interstitial H near the interface of pseudomorphic Si on Si0.75Ge0.25(001), 4.1 Å into the Si0.75Ge0.25 from interface 1, bonded to 2 Si at charge +1, bonded to 1 Si at charge -1 by HSE (remark: one site in one model; a metastable level; this method missed its lab check; includes rebonding) → vertical transition level relative to the valence band maximum of Si0.75Ge0.25, q = -1 → 0 0.10 eV, lattice relaxation energy following the vertical -1 → 0 transition 0.24 eV, total mass-weighted displacement, 0/-1 6.3 amu^½ Å